Computed values

Calculations on a neutral S vacancy (site 1 of 7) in Mg8S7Se (space group P3m1) (48-atom cell, from the pure elements) with PBE (remark: doubtful: it includes the strain energy of another functional's geometry) yield an energy of formation of 3.88 eV.